| Crystal | Case | Method | Remark | 298 K enthalpy referenced to the isolated reactants [kJ/mol] |
|---|---|---|---|---|
| reactant complex of the gas-phase oxidative addition NbCp(CO)3 + NH3 → NbH(NH2)Cp(CO)3 | spin multiplicity 1 | r2SCAN-D4//ωB97X-D3(BJ) | not checked against measurements | -123.2 |